Computed values

crystal; symmetry; system; functional; remark; result; expt.
Hf4Si2GeZn; #187; -; HSE06 hybrid DFT; without LO-TO splitting; ω_max(Γ) 381 cm^-1; -
Sr3BiO6; R-3; +1% uniaxial strain along [0001], other dimensions held; DFT-LDA; -; "E_strain 0.476 meV atom⁻¹; uniaxial stress (tension positive) 1.006 GPa"; -
Zn6STe5; P3m1; -; M06-2X; -; "strong-absorption edge at α = 10 × 10⁴ cm⁻¹ 5.596 eV; reflectance R at λ = 589 nm 15.68 %; index of refraction n for 589 nm light 2.311; k at 589 nm 0.000; index of refraction n for 193 nm light 3.598; k at 193 nm 0.604"; -
gold indium antimonide Au4In3Sb3; #156; -1% (0001) biaxial strain; SevenNet-l3i5 (machine-learned potential); -; "E_strain 0.671 meV atom⁻¹; average in-plane normal stress (+ tensile, − compressive) -0.425 GPa"; -
C26H16O2; #14; +2% (010) biaxial strain; HSE06+D3(BJ); doubtful: the cell isn't fully relaxed; "calculated lowest direct band-gap energy E_dir 2.622 eV; hole effective mass mh* harmonically averaged over directions 2.096 mₑ; E_strain 0.379 meV atom⁻¹; average in-plane normal stress (+ tensile, − compressive) 0.380 GPa"; -
FeZn2; Pnma; -; PBEsol+DMFT; -; "highest long-lived on-site d-electron moment in the paramagnetic (PM) phase 1.582 μB; largest equal-time local magnetic moment of any d shell 2.139 μB; quasiparticle mass enhancement 4.309"; -
NaHCl2; #58; under uniaxial strain of +4.5% in the [010] direction, other dimensions fixed; HSE06 hybrid DFT; -; calculated energy band gap 6.74 eV; -
SrLi2AsP; #107; -; SCAN+rVV10; -; volume per atom 19.2 Å³/atom; -
Cd5SSeTe3; #8; +4.5% (001) biaxial strain; HSE06 hybrid DFT; -; "longest center-to-vertex distance in the Cd coordination polyhedron 2.901 Å; relative change in the (001) interplanar spacing -6.108 %"; -
Ni2O3; Ia-3; -; OFR2; -; E_f -0.95 eV atom⁻¹; Ni2O3 (phase not stated): formation enthalpy = -489.5 kJ/mol
Hf5C4N; #166; -; DFT (PBEsol); -; "single-crystal elastic constant C33 494.4 GPa; single-crystal elastic constant C44 207.1 GPa; Poisson's ratio (Hill) 0.190; polycrystalline longitudinal elastic wave velocity vl 6.287 km s⁻¹; transverse sound velocity vt of the polycrystalline aggregate 3.891 km s⁻¹; Debye temperature from elastic constants 556.6 K"; -
Pt-In compound Pt3In; #139; -; LDA+SOC; -; "average DOS within approximately ±0.2 eV of the Fermi level 0.780 states/eV per atom; Fermi velocity averaged over the Fermi surface 3.128 10⁵ m/s"; -
GaB5N4P2; #187; -; GFN1-xTB (tight binding); -; volume per atom 12.7 Å³/atom; -
AlGaPAs; #156; +3% (0001) biaxial strain; WC; -; electron band mass 0.08 mₑ; -
InGa3Al2N6; C222; -3% biaxial strain in the (001) plane; DFT (PBEsol); -; "frequency of the lowest Γ-point optical mode (negative values denote imaginary frequencies) 147.4 cm^-1; orientationally averaged electronic relative permittivity εr,∞ 5.711; static refractive index n(0) averaged over directions 2.390"; -
Ba3Zn2Pb2Ge2; Cm; -; MACE-MPA-0 (machine-learned potential); -; "shear modulus (VRH average) 18.10 GPa; Hill-averaged Young's modulus 46.01 GPa; Poisson's ratio (Hill) 0.271; polycrystalline longitudinal elastic wave velocity vl 3.003 km s⁻¹; transverse sound velocity vt of the polycrystalline aggregate 1.683 km s⁻¹; Debye temperature from elastic constants 176.0 K"; -
barium aluminum oxide Ba7Al3O2; #65; -; SevenNet-l3i5 (machine-learned potential); -; E_f -0.89 eV atom⁻¹; -
MgCdCl2; C2/m; -; optB86b-vdW; without LO-TO splitting; ω_max(Γ) 370 cm^-1; -
yttrium scandium gold silicide YScAu2Si2; #156; -; PET-MAD-S 1.6 (machine-learned potential); -; "shear modulus (VRH average) 52.02 GPa; Hill-averaged Young's modulus 133.6 GPa; single-crystal elastic constant C11 200.0 GPa; single-crystal elastic constant C12 93.13 GPa; single-crystal elastic constant C13 73.11 GPa; single-crystal elastic constant C33 108.8 GPa"; -
Ca-Au-Ag compound CaAuAg3; #107; cell parameters taken from CaAuCd3; LAK; -; calculated energy band gap 0.00 eV; -
V2AgO6; P-1; at 2 GPa; PET-OMat-S (machine-learned potential); -; volume per atom 11.9 Å³/atom; -
Ag3SeH; Pm-3m; -; DFT (PBEsol); -; "polycrystalline longitudinal elastic wave velocity vl 3.704 km s⁻¹; transverse sound velocity vt of the polycrystalline aggregate 1.387 km s⁻¹; Debye temperature from elastic constants 190.3 K"; -
Rb2K2AuBr2Cl; P2/m; +3.6% biaxial strain in the (001) plane; BEEF-vdW; -; calculated energy band gap 3.33 eV; -
gold aluminum tin selenide AuAlSnSe4; #82; -; r2SCAN meta-GGA; -; electron band mass 0.17 mₑ; -
C22H32Te4; #2; -; r2SCAN+D3(BJ)-ATM; -; electron band mass 2.50 mₑ; -
BaPdSe3; P63/mmc; -; MACE-MPA-0 (machine-learned potential); -; volume per atom 26.0 Å³/atom; -
YNaCl2Br2; #160; -; DFT (PBEsol); -; hole effective mass mh* harmonically averaged over directions 0.922 mₑ; -
Cd3MgSTe3; #160; -; PET-OMat-S (machine-learned potential); -; B0 37 GPa; -
Zr3TiSe4; Fdd2; -2.4% biaxial strain in the (100) plane; SCAN+rVV10; -; average DOS within approximately ±0.4 eV of the Fermi level 0.469 states/eV per atom; -
Ca2CdPBi; #36; uniaxial [100] strain of -1.5%; HSE06 hybrid DFT; -; "calculated lowest direct band-gap energy E_dir 0.721 eV; E_strain 1.733 meV atom⁻¹; uniaxial stress (tension positive) -1.292 GPa"; -
In2S; P63/mmc; -; r2SCAN meta-GGA; doubtful; average DOS within approximately ±0.2 eV of the Fermi level 0.340 states/eV per atom; -
Ta2Co3NiSi6; R3m; at 6 GPa; MS0; -; average DOS within approximately ±0.4 eV of the Fermi level 0.333 states/eV per atom; -